Relaxed structures from a DFT study of interstitial C at the coincidence interface of Si-terminated NiSi2(111) with O-terminated α-quartz SiO2(0001)

They can include metastable forms and reference structures, such as a clean host or a free molecule. Learned potentials proposed many of the starting structures, and made any amorphous part.

A slab (CNi37O48Si94), relaxed in r2SCAN with the first 33 atoms held:
180
Lattice="9.52 3.2978 0 -7.616 6.5957 0 0 0 39.83" pbc="T T F"
Si -4.753 6.442 14.971
Si -0.022 7.899 14.964
Si -1.244 3.285 15.147
Si 3.394 4.51 15.31
O 3.27 1.289 15.575
O 0.032 6.485 15.743
O -1.68 4.636 15.944
O 0.027 9.118 16.041
O -0.311 2.35 16.1
O 2.839 5.8 16.13
O -5.038 5.407 16.185
O 3.867 3.497 16.533
Si -0.934 5.776 16.896
Si 3.783 1.877 17.036
Si 0.15 2.378 17.685
Si 2.154 5.787 17.652
Si 0.15 8.963 17.681
Si -5.512 5.615 17.757
Si 5.957 5.669 17.897
Ni -1.815 7.686 18.267
Ni 2.075 1.288 18.502
Ni 4.016 4.518 18.508
Ni 0.282 4.607 18.478
Ni 7.779 4.514 18.612
Ni 2.062 7.893 18.561
Ni -3.65 4.499 18.675
Si 0.188 0.184 19.118
Si 5.871 3.309 19.104
Si 3.953 6.721 19.136
Si 2.116 3.443 19.202
Si -1.652 3.479 19.181
Si -3.659 6.703 19.183
Si 0.157 6.785 19.164
O 6.504 5.007 6.499
O -1.656 6.468 6.519
O 3 8.06 6.521
O 1.877 3.208 6.593
O 7.27 3.972 7.474
O 2.551 2.159 7.619
O 3.388 6.954 7.63
O -1.05 5.499 7.658
Si 6.282 5.103 8.097
Si -2.122 6.658 8.057
Si 2.555 8.285 8.06
Si 1.559 3.322 8.174
O -3.595 6.278 8.53
O 1.029 8.222 8.508
O 0.139 2.892 8.77
O 4.913 4.625 8.766
O -2.546 2.991 8.954
O -6.209 6.036 9.012
O -1.569 7.863 8.975
O 2.233 4.482 9.077
Si -0.123 8.194 9.63
Si -1.13 3.174 9.728
Si -4.75 6.307 9.652
Si 3.675 4.713 9.792
O -0.964 4.664 10.329
O 2.785 1.16 10.357
O 7.365 3.019 10.396
O 3.719 6.165 10.494
O -4.416 5.138 10.73
O 0.252 7.02 10.681
O -1.153 2.113 10.948
O 3.825 3.553 10.915
Si -0.329 5.698 11.401
Si 3.158 2.21 11.523
Si 4.388 7.218 11.522
Si 7.903 3.999 11.572
O 0.898 5.054 12.245
O 1.783 2.584 12.303
O 9.201 3.35 12.26
O -1.568 6.123 12.336
O 3.184 7.82 12.391
O 4.254 1.544 12.489
O 5.464 6.498 12.488
O 6.715 4.215 12.662
Si 1.13 3.761 13.207
Si 2.36 8.915 13.215
Si -2.459 7.065 13.275
Si 5.925 5.342 13.522
O -0.34 3.454 13.808
O 1.261 8.059 14.027
O -3.474 6.052 14.055
O -6.125 6.486 14.112
O -1.446 7.94 14.193
O 4.628 4.77 14.309
O 2.152 3.993 14.434
O -2.619 2.598 14.68
Si -1.744 7.786 20.621
Si 0.225 4.54 20.741
Si 3.996 4.474 20.739
Si 2.105 1.245 20.752
Si 7.813 4.531 20.818
Si 2.096 7.833 20.787
Si -3.57 4.545 20.857
Ni 5.899 3.385 21.524
Ni 4.014 6.689 21.53
Ni 0.204 0.142 21.58
Ni -1.668 3.429 21.604
Ni 2.1 3.434 21.618
Ni -3.618 6.733 21.594
Ni 0.178 6.744 21.563
Si 0.211 2.323 22.334
Si 3.998 2.319 22.299
Si -5.521 5.61 22.296
Si -1.697 5.64 22.309
Si 2.087 5.638 22.296
Si 5.924 5.606 22.283
Si 0.194 8.933 22.284
Si 5.883 3.421 23.843
Si 0.2 0.133 23.894
Si -1.689 3.436 23.901
Si 2.097 3.422 23.909
Si -3.608 6.701 23.885
Si 0.207 6.749 23.87
Si 4.004 6.71 23.862
Ni 3.991 2.292 24.624
Ni -5.511 5.59 24.643
Ni -1.674 5.639 24.637
Ni 2.1 5.644 24.646
Ni 5.909 5.625 24.616
Ni 0.178 8.961 24.61
Ni 0.193 2.321 24.678
Si 2.087 1.18 25.422
Si -3.584 4.523 25.409
Si 0.23 4.531 25.439
Si 4.005 4.511 25.36
Si -1.7 7.836 25.392
Si 2.076 7.841 25.407
Si 7.782 4.553 25.45
Si 3.969 2.236 26.947
Si 0.157 8.992 26.948
Si 0.184 2.306 27.005
Si -1.612 5.646 26.962
Si 5.798 5.691 27.034
Si -5.509 5.467 27.069
Si 2.216 5.691 27.063
Ni 4.014 4.356 27.605
Ni 2.05 1.149 27.71
Ni 0.266 4.501 27.74
Ni -3.436 4.589 27.682
Ni -1.69 7.849 27.687
Ni 1.958 7.914 27.677
Ni 7.761 4.572 27.763
Ni 3.988 6.696 28.415
Si 2.136 3.366 28.506
Si 5.888 3.441 28.55
Si -3.608 6.746 28.468
Si 0.195 6.702 28.492
Si 0.152 0.142 28.567
Si -1.651 3.44 28.574
Si 3.958 4.709 29.864
Si -3.643 4.539 29.972
Si 2.231 7.785 29.973
Si -1.708 7.873 29.991
Si 2.111 1.238 30.094
Si 0.219 4.52 30.117
Si 7.805 4.487 30.113
Ni -3.579 6.747 30.733
Ni 2.148 3.515 30.761
Ni 5.769 3.514 30.842
Ni 0.183 6.738 30.756
Ni 0.167 0.092 30.864
Ni -1.636 3.383 30.897
Ni 4.054 6.788 30.883
Si -1.721 5.685 31.538
Si -5.494 5.704 31.632
Si 2.039 5.716 31.553
Si 5.949 5.761 31.565
Si 0.132 8.827 31.635
Si 0.491 2.231 31.866
Si 4.466 1.887 32.179
Ni 3.945 4.82 32.374
C 6.198 2.516 32.624
Si 2.593 3.043 33.139
Si -1.51 2.233 33.214
Si -2.587 4.234 33.156
Si 4.462 7.155 33.2
Si 5.96 4.123 33.478

A slab (CNi37O48Si94), relaxed in r2SCAN with the first 33 atoms held:
180
Lattice="9.52 3.2978 0 -7.616 6.5957 0 0 0 39.83" pbc="T T F"
Si -4.753 6.442 14.971
Si -0.022 7.899 14.964
Si -1.244 3.285 15.147
Si 3.394 4.51 15.31
O 3.27 1.289 15.575
O 0.032 6.485 15.743
O -1.68 4.636 15.944
O 0.027 9.118 16.041
O -0.311 2.35 16.1
O 2.839 5.8 16.13
O -5.038 5.407 16.185
O 3.867 3.497 16.533
Si -0.934 5.776 16.896
Si 3.783 1.877 17.036
Si 0.15 2.378 17.685
Si 2.154 5.787 17.652
Si 0.15 8.963 17.681
Si -5.512 5.615 17.757
Si 5.957 5.669 17.897
Ni -1.815 7.686 18.267
Ni 2.075 1.288 18.502
Ni 4.016 4.518 18.508
Ni 0.282 4.607 18.478
Ni 7.779 4.514 18.612
Ni 2.062 7.893 18.561
Ni -3.65 4.499 18.675
Si 0.188 0.184 19.118
Si 5.871 3.309 19.104
Si 3.953 6.721 19.136
Si 2.116 3.443 19.202
Si -1.652 3.479 19.181
Si -3.659 6.703 19.183
Si 0.157 6.785 19.164
O 6.504 5.009 6.502
O -1.66 6.459 6.521
O 3.001 8.061 6.524
O 1.874 3.203 6.595
O 7.268 3.97 7.475
O 2.55 2.156 7.621
O 3.386 6.953 7.632
O -1.052 5.493 7.662
Si 6.28 5.1 8.1
Si -2.124 6.652 8.06
Si 2.554 8.285 8.062
Si 1.557 3.318 8.177
O -3.596 6.273 8.535
O 1.027 8.223 8.508
O 0.138 2.886 8.774
O 4.91 4.624 8.766
O -2.547 2.986 8.96
O -6.211 6.034 9.017
O -1.572 7.86 8.974
O 2.23 4.479 9.078
Si -0.126 8.192 9.629
Si -1.13 3.168 9.733
Si -4.751 6.304 9.656
Si 3.672 4.712 9.793
O -0.964 4.658 10.334
O 2.785 1.159 10.358
O 7.36 3.015 10.397
O 3.715 6.165 10.493
O -4.42 5.137 10.737
O 0.252 7.016 10.678
O 3.824 3.554 10.917
O -1.152 2.106 10.953
Si -0.329 5.697 11.402
Si 3.157 2.21 11.524
Si 4.391 7.211 11.525
Si 7.907 3.99 11.573
O 9.211 3.334 12.245
O 0.897 5.055 12.248
O 1.781 2.584 12.303
O -1.569 6.124 12.335
O 3.196 7.805 12.412
O 4.253 1.545 12.491
O 5.474 6.482 12.476
O 6.728 4.202 12.674
Si 1.13 3.762 13.207
Si 2.365 8.909 13.216
Si -2.459 7.065 13.275
Si 5.93 5.334 13.522
O -0.34 3.454 13.808
O 1.26 8.06 14.027
O -3.475 6.052 14.055
O -6.126 6.487 14.112
O -1.446 7.939 14.194
O 4.629 4.768 14.309
O 2.152 3.992 14.434
O -2.619 2.599 14.681
Si -1.741 7.791 20.616
Si 0.224 4.542 20.739
Si 3.993 4.477 20.738
Si 2.104 1.245 20.753
Si 7.813 4.539 20.819
Si 2.09 7.841 20.791
Si -3.57 4.546 20.859
Ni 5.899 3.392 21.52
Ni 4.006 6.689 21.532
Ni 0.198 0.155 21.598
Ni -1.666 3.433 21.613
Ni 2.099 3.431 21.614
Ni -3.607 6.74 21.593
Ni 0.171 6.745 21.565
Si 3.999 2.326 22.3
Si -5.515 5.618 22.276
Si -1.698 5.638 22.329
Si 2.077 5.633 22.293
Si 5.923 5.61 22.282
Si 0.187 8.935 22.282
Si 0.212 2.337 22.359
Si 5.886 3.428 23.84
Si 0.196 0.151 23.908
Si -1.687 3.435 23.912
Si 2.1 3.419 23.905
Si -3.594 6.707 23.883
Si 0.189 6.744 23.869
Si 3.992 6.708 23.858
Ni 4.006 2.3 24.628
Ni -5.497 5.602 24.604
Ni 2.073 5.63 24.644
Ni 5.9 5.629 24.616
Ni 0.171 8.959 24.609
Ni 0.205 2.345 24.729
Ni -1.682 5.627 24.677
Si 3.991 4.52 25.349
Si 2.09 7.842 25.336
Si 2.108 1.179 25.421
Si -3.599 4.519 25.42
Si 7.779 4.555 25.441
Si -1.703 7.827 25.415
Si 0.219 4.547 25.516
Si 0.154 8.974 26.942
Si 3.99 2.237 26.954
Si -5.491 5.497 27.015
Si -1.652 5.633 27.012
Si 5.798 5.671 27.036
Si 0.188 2.346 27.056
Si 2.161 5.676 27.063
Ni 3.977 4.38 27.582
Ni 2.017 7.913 27.559
Ni 2.094 1.143 27.71
Ni -3.503 4.566 27.701
Ni 7.771 4.571 27.74
Ni -1.693 7.834 27.725
Ni 0.212 4.547 27.883
Si 0.163 0.123 28.483
Si 2.112 3.356 28.482
Si 5.866 3.429 28.489
Si -3.578 6.7 28.53
Si 0.239 6.784 28.512
Si -1.727 3.436 28.619
Ni 3.989 6.689 28.591
Si 3.911 4.606 29.846
Si 2.282 7.813 29.827
Si -3.907 4.324 30.009
Si 2.143 1.11 30.054
Si 7.779 4.423 30.067
Si -1.676 7.781 30.108
Si 0.065 4.402 30.326
Ni 2.033 3.322 30.721
Ni 5.757 3.415 30.727
Ni 0.415 6.933 30.747
Ni -7.381 6.643 30.765
Ni -3.54 6.569 30.812
Ni -1.91 3.271 30.944
Ni 3.563 6.5 31.125
Si 0.114 9.013 31.618
Si 3.854 2.083 31.667
Si -5.514 5.534 31.671
Si 5.699 5.626 31.73
Si 0.213 2.102 31.78
Si -1.901 5.468 31.946
C -0.073 5.551 31.96
Si 1.723 5.186 32.101
Ni 3.929 4.297 32.204
Si -1.738 2.045 33.192
Si 2.131 2.953 33.2
Si 6.203 3.483 33.172
Si -2.934 3.971 33.393
Si 4.163 7.048 33.36

A slab (CNi37O48Si94), relaxed in r2SCAN with the first 33 atoms held:
180
Lattice="9.52 3.2978 0 -7.616 6.5957 0 0 0 39.83" pbc="T T F"
Si -4.753 6.442 14.971
Si -0.022 7.899 14.964
Si -1.244 3.285 15.147
Si 3.394 4.51 15.31
O 3.27 1.289 15.575
O 0.032 6.485 15.743
O -1.68 4.636 15.944
O 0.027 9.118 16.041
O -0.311 2.35 16.1
O 2.839 5.8 16.13
O -5.038 5.407 16.185
O 3.867 3.497 16.533
Si -0.934 5.776 16.896
Si 3.783 1.877 17.036
Si 0.15 2.378 17.685
Si 2.154 5.787 17.652
Si 0.15 8.963 17.681
Si -5.512 5.615 17.757
Si 5.957 5.669 17.897
Ni -1.815 7.686 18.267
Ni 2.075 1.288 18.502
Ni 4.016 4.518 18.508
Ni 0.282 4.607 18.478
Ni 7.779 4.514 18.612
Ni 2.062 7.893 18.561
Ni -3.65 4.499 18.675
Si 0.188 0.184 19.118
Si 5.871 3.309 19.104
Si 3.953 6.721 19.136
Si 2.116 3.443 19.202
Si -1.652 3.479 19.181
Si -3.659 6.703 19.183
Si 0.157 6.785 19.164
O 6.5 5.011 6.493
O -1.652 6.475 6.515
O 3.001 8.056 6.517
O 1.881 3.21 6.589
O 7.271 3.977 7.465
O 2.555 2.161 7.616
O 3.388 6.952 7.628
O -1.045 5.505 7.653
Si 6.284 5.107 8.091
Si -2.117 6.664 8.054
Si 2.559 8.285 8.056
Si 1.563 3.325 8.171
O -3.589 6.285 8.527
O 1.033 8.228 8.506
O 0.143 2.897 8.767
O 4.919 4.628 8.766
O -2.543 2.997 8.944
O -6.203 6.038 9.004
O -1.565 7.869 8.971
O 2.238 4.485 9.073
Si -4.745 6.308 9.647
Si -0.119 8.199 9.628
Si -1.128 3.18 9.722
Si 3.679 4.713 9.79
O -0.963 4.669 10.324
O 2.783 1.158 10.359
O 7.37 3.022 10.395
O 3.722 6.163 10.497
O -4.411 5.136 10.721
O 0.256 7.023 10.678
O -1.155 2.119 10.942
O 3.827 3.55 10.91
Si -0.329 5.703 11.398
Si 3.157 2.211 11.522
Si 4.383 7.226 11.519
Si 7.897 4.009 11.569
O 0.895 5.058 12.246
O 1.781 2.589 12.299
O 9.189 3.368 12.277
O -1.57 6.129 12.329
O 3.171 7.839 12.368
O 4.251 1.547 12.492
O 5.451 6.516 12.502
O 6.701 4.229 12.648
Si 1.129 3.764 13.205
Si 2.354 8.923 13.214
Si -2.46 7.068 13.274
Si 5.919 5.35 13.521
O -0.339 3.455 13.808
O 1.263 8.058 14.028
O -3.473 6.053 14.055
O -6.124 6.484 14.111
O -1.445 7.941 14.191
O 4.628 4.771 14.311
O 2.152 3.994 14.432
O -2.618 2.598 14.678
Si -1.744 7.787 20.621
Si 0.228 4.544 20.741
Si 4.003 4.477 20.739
Si 2.106 1.25 20.754
Si 7.816 4.534 20.817
Si 2.097 7.836 20.788
Si -3.571 4.553 20.857
Ni 5.909 3.385 21.525
Ni 4.016 6.692 21.535
Ni 0.203 0.147 21.584
Ni -1.668 3.431 21.595
Ni 2.106 3.44 21.615
Ni -3.62 6.741 21.602
Ni 0.177 6.747 21.564
Si 0.215 2.332 22.327
Si 4.004 2.329 22.302
Si -5.523 5.614 22.295
Si -1.698 5.639 22.304
Si 2.086 5.643 22.296
Si 5.928 5.606 22.279
Si 0.201 8.932 22.295
Si 5.901 3.422 23.846
Si 0.198 0.142 23.897
Si -1.689 3.436 23.89
Si 2.11 3.433 23.904
Si -3.611 6.711 23.893
Si 0.204 6.747 23.872
Si 4.005 6.713 23.864
Ni 4.01 2.311 24.63
Ni -5.522 5.598 24.644
Ni -1.685 5.628 24.631
Ni 5.915 5.621 24.614
Ni 0.193 8.952 24.632
Ni 0.203 2.342 24.664
Ni 2.094 5.649 24.65
Si 2.099 1.198 25.402
Si -3.599 4.522 25.392
Si 0.223 4.543 25.447
Si 4.004 4.529 25.363
Si 7.802 4.554 25.434
Si -1.694 7.823 25.393
Si 2.087 7.834 25.435
Si 4 2.272 26.949
Si 0.199 2.34 26.99
Si -1.64 5.638 26.96
Si 5.828 5.682 27.034
Si 0.183 8.968 26.969
Si -5.519 5.491 27.066
Si 2.198 5.696 27.073
Ni 4.011 4.413 27.61
Ni 2.079 1.189 27.676
Ni -3.492 4.58 27.658
Ni 7.811 4.573 27.735
Ni -1.68 7.816 27.684
Ni 1.99 7.888 27.722
Ni 0.237 4.543 27.759
Si 5.905 3.424 28.441
Si -3.609 6.742 28.436
Si 0.197 0.125 28.549
Si 2.118 3.407 28.48
Si -1.684 3.454 28.542
Si 0.201 6.731 28.57
Ni 3.994 6.727 28.671
Si 3.964 4.707 29.886
Si 2.095 1.271 30.017
Si -3.749 4.489 29.957
Si -1.687 7.818 30.041
Si 0.173 4.545 30.138
Si 7.861 4.475 30.06
Si 2.261 7.744 30.09
Ni 5.878 3.387 30.671
Ni 2.111 3.494 30.736
Ni -3.624 6.726 30.678
Ni 0.264 0.11 30.856
Ni -1.747 3.415 30.857
Ni 0.216 6.752 30.863
Ni 4.065 6.663 31.181
Si 6.007 5.471 31.507
Si -1.733 5.716 31.54
Si 3.937 2.186 31.552
Si 0.206 8.95 31.635
Si -5.42 5.711 31.689
Si 0.266 2.264 31.791
Si 1.896 5.641 32.002
Ni 4.147 4.301 32.227
C -4.782 4.422 32.861
Si -2.897 4.344 33.006
Si -1.747 2.34 33.231
Si 1.969 3.516 33.157
Si 6.317 3.606 33.15
Si 3.684 6.299 33.497

A slab (CNi37O48Si94), relaxed in r2SCAN with the first 33 atoms held:
180
Lattice="9.52 3.2978 0 -7.616 6.5957 0 0 0 39.83" pbc="T T F"
Si -4.753 6.442 14.971
Si -0.022 7.899 14.964
Si -1.244 3.285 15.147
Si 3.394 4.51 15.31
O 3.27 1.289 15.575
O 0.032 6.485 15.743
O -1.68 4.636 15.944
O 0.027 9.118 16.041
O -0.311 2.35 16.1
O 2.839 5.8 16.13
O -5.038 5.407 16.185
O 3.867 3.497 16.533
Si -0.934 5.776 16.896
Si 3.783 1.877 17.036
Si 0.15 2.378 17.685
Si 2.154 5.787 17.652
Si 0.15 8.963 17.681
Si -5.512 5.615 17.757
Si 5.957 5.669 17.897
Ni -1.815 7.686 18.267
Ni 2.075 1.288 18.502
Ni 4.016 4.518 18.508
Ni 0.282 4.607 18.478
Ni 7.779 4.514 18.612
Ni 2.062 7.893 18.561
Ni -3.65 4.499 18.675
Si 0.188 0.184 19.118
Si 5.871 3.309 19.104
Si 3.953 6.721 19.136
Si 2.116 3.443 19.202
Si -1.652 3.479 19.181
Si -3.659 6.703 19.183
Si 0.157 6.785 19.164
O 6.504 5.008 6.5
O -1.657 6.463 6.52
O 3.001 8.06 6.522
O 1.876 3.205 6.593
O 7.269 3.971 7.473
O 2.552 2.158 7.62
O 3.388 6.953 7.63
O -1.049 5.496 7.66
Si 6.282 5.102 8.098
Si -2.121 6.655 8.058
Si 2.556 8.285 8.061
Si 1.559 3.32 8.175
O -3.594 6.276 8.533
O 1.03 8.223 8.508
O 0.14 2.889 8.772
O 4.913 4.625 8.766
O -2.546 2.989 8.956
O -6.208 6.035 9.013
O -1.569 7.862 8.973
O 2.233 4.481 9.076
Si -0.123 8.193 9.629
Si -1.129 3.172 9.73
Si -4.749 6.306 9.653
Si 3.674 4.713 9.792
O -0.964 4.661 10.331
O 2.785 1.16 10.358
O 7.364 3.017 10.396
O 3.717 6.165 10.493
O -4.417 5.138 10.733
O 0.253 7.018 10.679
O 3.825 3.553 10.915
O -1.153 2.11 10.95
Si -0.329 5.698 11.401
Si 3.158 2.211 11.523
Si 4.389 7.215 11.523
Si 7.905 3.995 11.572
O 0.897 5.055 12.247
O 1.782 2.584 12.302
O 9.206 3.343 12.254
O -1.569 6.125 12.334
O 3.189 7.814 12.4
O 4.254 1.545 12.49
O 5.468 6.491 12.483
O 6.721 4.21 12.667
Si 1.13 3.762 13.207
Si 2.362 8.913 13.216
Si -2.459 7.066 13.275
Si 5.927 5.338 13.522
O -0.34 3.454 13.808
O 1.261 8.059 14.027
O -3.474 6.052 14.055
O -6.125 6.486 14.112
O -1.446 7.94 14.193
O 4.628 4.769 14.309
O 2.152 3.993 14.433
O -2.619 2.599 14.68
Si -1.741 7.787 20.621
Si 0.229 4.541 20.741
Si 4.003 4.476 20.739
Si 2.106 1.245 20.752
Si 7.819 4.535 20.818
Si 2.098 7.836 20.787
Si -3.569 4.549 20.857
Ni 5.911 3.389 21.522
Ni 4.016 6.693 21.532
Ni 0.204 0.145 21.586
Ni -1.666 3.431 21.602
Ni 2.108 3.434 21.614
Ni -3.618 6.737 21.597
Ni 0.181 6.745 21.564
Si 0.218 2.329 22.329
Si 4.009 2.325 22.299
Si -5.519 5.612 22.297
Si -1.696 5.642 22.308
Si 2.09 5.638 22.294
Si 5.926 5.608 22.281
Si 0.199 8.931 22.291
Si 5.901 3.427 23.843
Si 0.198 0.136 23.897
Si -1.685 3.436 23.898
Si 2.117 3.42 23.904
Si -3.605 6.703 23.888
Si 0.21 6.744 23.87
Si 4.002 6.713 23.863
Ni 4.023 2.301 24.623
Ni -5.517 5.597 24.648
Ni -1.675 5.634 24.638
Ni 2.101 5.634 24.648
Ni 5.906 5.63 24.614
Ni 0.184 8.951 24.625
Ni 0.209 2.332 24.666
Si 2.111 1.195 25.403
Si -3.589 4.528 25.401
Si 0.228 4.535 25.446
Si 4.009 4.514 25.372
Si 7.792 4.557 25.417
Si -1.691 7.822 25.412
Si 2.083 7.826 25.405
Si 4.006 2.244 26.947
Si 0.209 2.328 26.985
Si -1.628 5.648 26.964
Si 5.795 5.695 27.037
Si 0.162 8.972 26.959
Si -5.515 5.472 27.072
Si 2.208 5.673 27.068
Ni 4.005 4.366 27.623
Ni 2.094 1.183 27.688
Ni -3.466 4.604 27.672
Ni 7.788 4.582 27.709
Ni -1.681 7.824 27.727
Ni 1.963 7.871 27.679
Ni 0.235 4.517 27.759
Si 0.186 0.131 28.437
Si -1.698 3.439 28.54
Si 2.114 3.388 28.493
Si 5.914 3.426 28.478
Si -3.594 6.742 28.493
Ni 4.003 6.72 28.509
Si 0.192 6.711 28.553
Si 3.992 4.579 29.911
Si 2.16 1.233 30.046
Si -3.706 4.498 29.97
Si 7.86 4.468 30.04
Si 2.273 7.724 29.992
Si 0.141 4.508 30.115
Si -1.664 7.821 30.103
Ni 5.917 3.415 30.726
Ni -7.336 6.661 30.679
Ni 2.07 3.447 30.788
Ni -3.591 6.739 30.767
Ni 0.242 6.704 30.843
Ni -1.763 3.376 30.866
Ni 4.112 6.615 30.99
Si 0.271 2.228 31.497
Si 4.007 2.372 31.594
Si -5.481 5.647 31.573
Si 2.078 5.626 31.606
Si -1.728 5.658 31.589
Si 0.303 8.918 31.56
Si 6.006 5.488 31.695
C 3.601 5.672 32.791
Ni 4.781 4.077 32.917
Si -1.331 2.172 33.175
Si -2.543 4.109 33.176
Si 4.471 7.277 33.228
Si 6.864 3.461 33.339
Si 2.553 3.907 33.266
